Calculated properties

With r2SCAN+rVV10, we obtain for a 5-layer stack of BN in Ab Bc Ab Bc Ca stacking (atomic planes listed from the bottom, A/B/C for anions and a/b/c for cations) (remark: not checked against measurements) a ⟨φ⟩_5 − ⟨φ⟩_4 (layer averages of the electrostatic potential at the atoms, numbered from the lowest layer) of 93.9 mV and an areal density of electrons transferred upward from layer 4 to layer 5 of -2.94 ×10¹² cm⁻².
With r2SCAN+rVV10, we obtain for a 5-layer stack of MoS2 in AbA CaC AbA BaB AbA stacking (atomic planes listed from the bottom, A/B/C for anions and a/b/c for cations) (remark: not checked against measurements) a ⟨φ⟩_5 − ⟨φ⟩_4 (layer averages of the electrostatic potential at the atoms, numbered from the lowest layer) of -7.5 mV and an areal density of electrons transferred upward from layer 4 to layer 5 of 0.07 ×10¹² cm⁻².
With r2SCAN+rVV10, we obtain for a 5-layer stack of WS2 in AbA BcB CbC BcB AbA stacking (atomic planes listed from the bottom, A/B/C for anions and a/b/c for cations) (remark: not checked against measurements) a ⟨φ⟩_5 − ⟨φ⟩_4 (layer averages of the electrostatic potential at the atoms, numbered from the lowest layer) of 47.0 mV and an areal density of electrons transferred upward from layer 4 to layer 5 of -1.66 ×10¹² cm⁻².